optB88-vdW//rev-vdW-DF2 run on CNH adsorbate on the Al/Ni-terminated NiAl(110) facet (remark: the same calculation in rev-vdW-DF2 missed its lab check) finished: E_form (ref. CH4(g), NH3(g), H2(g)) = 2.00 eV
r²SCAN+rVV10//rev-vdW-DF2 run on CH2CH adsorbate on the Co/Si-terminated CoSi(100) facet (remark: the same calculation in rev-vdW-DF2 missed its lab check; the slab's lower magnetic state isn't used) finished: E_f (vs. CH4(g), H2(g)) = 1.52 eV
r²SCAN+rVV10//rev-vdW-DF2 run on Si2 adsorbed on Al-terminated theta-CuAl2(001) (remark: the same calculation in rev-vdW-DF2 missed its lab check; some starts fell apart, so it may be short-lived) finished: E_f (vs. SiH4(g), H2(g)) = -0.12 eV
rev-vdW-DF2 run on SiHN(CH3)2/NiSi(010) (Ni/Si-terminated, axis convention b < a < c) (remark: this method missed its lab check) finished: formation energy ΔEf with respect to gaseous CH4, NH3, SiH4 and H2 = -0.33 eV
optB88-vdW//rev-vdW-DF2 run on AlH(CH3) adsorbed on Al-terminated RuAl(100) precovered with 16.7 O per nm², 1.07 nm² cell (remark: the same calculation in rev-vdW-DF2 missed its lab check on clean surfaces; the surface itself rearranges; the layer rearranges into a lower form than its reference; an adsorbed state may be short-lived) finished: reaction energy for formation from Al(s) and CH4(g) = -2.83 eV
optB88-vdW//rev-vdW-DF2 run on SiCH3/t-WSi2(112) (Si-terminated) (remark: the same calculation in rev-vdW-DF2 missed its lab check) finished: E_form (ref. CH4(g), SiH4(g), H2(g)) = -0.09 eV
HSE06 run on chlorine-on-oxygen substitutional defect in amorphous indium-gallium-zinc oxide (In:Ga:Zn molar ratio of 1:2:1), at an O site originally bonded to Ga at 1.86 Å, In at 2.06 Å, In at 2.16 Å, Fermi level at the conduction band minimum, against ½Cl2 and ½O2 (remark: a learned potential made the glass; not checked against measurements; one site in one model; may include the glass's own relaxation; the ion has left its site, so it's more like an interstitial near a neutral vacancy) finished: defect formation energy, q = -1 = 2.33 eV
rev-vdW-DF2 run on Co(tmeda) adsorbed on Si-terminated CoSi2(111), tmeda: tetramethylethylenediamine (remark: this method missed its lab check) finished: reaction energy to form it from solid cobalt and gaseous CH4, NH3 and H2 = 3.73 eV
optB88-vdW//rev-vdW-DF2 run on CH3N(C)CH2CCH2 adsorbate on Ni(111) (remark: the same calculation in rev-vdW-DF2 missed its lab check) finished: E_form (ref. CH4(g), NH3(g), H2(g)) = 5.08 eV
r²SCAN+rVV10//rev-vdW-DF2 run on B2 adsorbed on Si-terminated MnP-type RhSi(011) (axes b < a < c) (remark: the same calculation in rev-vdW-DF2 missed its lab check) finished: E_f (vs. BH3(g), H2(g)) = -0.50 eV
RPBE//rev-vdW-DF2 run on OBO adsorbate on Ir(111) (remark: the same calculation in rev-vdW-DF2 missed its lab check) finished: E_form (ref. H2O(g), BH3(g), H2(g)) = -1.38 eV
DD-PBE0 run on N on O's site in amorphous InGaZnO4 of low density (5.24 g/cm³), at an O site originally bonded to Ga at 1.82 Å, Ga at 1.89 Å, Zn at 2.03 Å, Fermi level at the conduction band minimum, against ½N2 and ½O2 (remark: a learned potential made the glass; not checked against measurements, and a related check on crystals missed; a single hole may be bound too weakly; one site in one model) finished: defect formation energy, q = 0 = 4.70 eV
HSE06 run on interstitial O in amorphous In-Ga-O with an In/Ga atomic ratio of 2/1, at a site where it rests at charge 0 as a peroxide ion, with O bonded to Ga at 1.96 Å, Ga at 2.23 Å, and O bonded to Ga at 1.96 Å, In at 2.28 Å, Fermi level at the conduction band minimum, against ½O2 (remark: a learned potential made the glass; not checked against measurements, and a related check on crystals missed; a single hole may be bound too weakly; one site in one model) finished: defect formation energy, q = -1 = 0.74 eV
RPBE//rev-vdW-DF2 run on cyclo[C(CH3)(SiH2)CHCHCHCH] on Si-terminated PtSi(011) (axes b < a < c) (remark: the same calculation in rev-vdW-DF2 missed its lab check) finished: E_form (ref. CH4(g), SiH4(g), H2(g)) = 6.52 eV
r²SCAN+rVV10//rev-vdW-DF2 run on Ta(NH2)I3 adsorbed on the nitrogen-terminated (10-11) face of epsilon-phase TaN (remark: the same calculation in rev-vdW-DF2 missed its lab check; some starts fell apart, so it may be short-lived) finished: reaction energy to form it from solid tantalum and gaseous HI, NH3 and H2 = -8.13 eV
optB88-vdW//rev-vdW-DF2 run on Al(N(CH3)2)3F adsorbed on the Al-terminated γ-TiAl(110) surface (remark: the same calculation in rev-vdW-DF2 missed its lab check) finished: formation energy relative to Al(s), CH4(g), NH3(g), HF(g) and H2(g) = 0.01 eV